DFT results

| compound | symmetry | system | functional | remark | ³¹P isotropic hyperfine interaction a_iso [MHz] | dipolar ³¹P hyperfine coupling T (A∥ = A_iso + 2T) [MHz] |
|---|---|---|---|---|---|---|
| zinc-blende GaP | F-43m | N on P's site next to a vacancy of P, charge 0, spin 1/2, about C1 symmetry, nucleus: P with 4 Ga at 2.35 to 2.45 Å, 2.45 Å from the atom with the most spin | r2SCAN on HSE06 geometries | this charge is never the stable one; the isotropic part lacks core polarization | 160 | 18.0 |